Simulation summary

harmonic transition-state theory on optB88-vdW//rev-vdW-DF2 predicts that the reaction CH3CH2OH* → CH3CH2O* + H* on Rh(111) precovered with 9.9 F per nm² (1.01 nm² cell) (remark: the same calculation in rev-vdW-DF2 missed its lab check on clean surfaces' barriers; the barrier may be too high, as the path starts above the reactants' lowest state) has a log10 of the forward rate coefficient in s⁻¹ at 200 °C of -7.2, a log10 of the forward rate coefficient in s⁻¹ at 300 °C of -3.5, a log10 of the forward rate coefficient in s⁻¹ at 400 °C of -1.0, a log10 of the reverse rate constant in s⁻¹ at 300 °C, per site at unit coverages of 3.0 and a log10 of the unblocked reaction probability per gas-surface encounter at 300 °C (no blocking by the layer) of -5.8. hybrid DFT (HSE06) gives an As vacancy plus H close to the interface between Al$_2$O$_3$ and the cation-terminated (001) face of In$_{0.5}$Ga$_{0.5}$As (4.9 Å into In$_{0.5}$Ga$_{0.5}$As from interface 1 (cation-terminated top (001) face of In$_{0.5}$Ga$_{0.5}$As, in contact with Al$_2$O$_3$)) (remark: one site in one model) a total spin magnetic moment (q = +1) of 1 μ_B, a nearest-neighbor distance of the H atom, to Ga, charge state +1 of 1.593 Å, a partial charge of the hydrogen atom from intrinsic atomic orbitals, charge state +1 of -0.12 e and a peak single-atom spin from Hirshfeld population analysis, on In, in the +1 charge state of 0.32 μ_B.